Sr₆AlMo₃O₁₄ (C2, monoclinic) by r2SCAN+U and HSE06 => elastic constant (C46) -5.0 GPa